Calculations on the band of the rock of CH3 bonded to Si (mixed with the antisymmetric Si-C stretch of CH3 bonded to Si; motion of the slab's own bonds; the 3rd highest in wavenumber of 3 such; 2 modes per cell) at the reacting site before the step O-SiMe3* + SiH(NMe2)3 → O-SiH(NMe2)2* + SiMe3(NMe2) (earlier: SiMe3(NMe2) binds at O-H and loses NMe2 as HNMe2) on hydroxylated (101) face of α-cristobalite SiO2 with 4.9 OH nm⁻² present as single silanols (in-plane cell area of 1.6 nm²) with rev-vdW-DF2 (remark: such values missed their lab check in r2SCAN+rVV10; less sure, as it couples to atoms that were held) yield an intensity-weighted ⟨ν̃_harm⟩ of 659 cm⁻¹.